Computed values

At the r2SCAN+U level, a random alloy of SrMo$_{0.25}$Fe$_{0.75}$O$_{3}$ in No. 123 shows a ΔE$_{f}$ of -2.44 eV per atom.